Sr3Fe3SbSi2O14 (P321) by HSE06 → electronic permittivity 3.33, refractive index 1.82, birefringence 0.043, reflectance below the gap 0.085, electronic polarisability 32.4 Å³ per formula unit
NbSeBr3 (P2/c, No. 13) by HSE06 → electronic permittivity 5.08, refractive index 2.25, birefringence 0.455, reflectance below the gap 0.149, electronic polarisability 19.5 Å³ per formula unit